| Crystal | Space group | Case | Functional | Result |
|---|---|---|---|---|
| Mg3 Se2 Te2 Zn1 | R3m | - | r2SCAN meta-GGA | effective mass of electrons 0.17 m₀ |
| Sr2Sc2O5 | P4/mmm | -1.5% biaxial strain in the (100) plane | DD-r2SCANH | calculated E_g^dir 4.572 eV |